Crystal & Symmetry & System & Method & Calculated min. direct gap [eV] \\
\hline
AlH2F & P4/mmm & - & HSE03 & 5.003 \\
Mg2GaAl3O8 & Cm & +1.5% uniaxial strain along [010] & PBE0@PBE & 5.806 \\
CSiO4 & I41md & -2.4% uniaxial strain along [110] & HSE06@PBE & 7.152 \\
cubic Rb$_4$Br$_3$Cl & Pm-3m, #221 & - & AM05 & 4.400 \\
hexagonal Ge$_3$Si$_3$N$_8$ & P-6, #174 & +1% axial strain along [0001] at fixed cross-section & DFT (PBE) & 3.188 \\
rhombohedral MgHgS$_2$ & R3m, #160 & - & HSE06@PBE & 1.710 \\
monoclinic SrPbHfTiO$_6$ & Pm, #6 & under 6 GPa & DFT (r2SCAN) & 3.072 \\
vacancy-ordered double perovskite Rb$_2$TeBr$_6$ & Fm-3m, #225 & - & GLLB-SC & 3.530 \\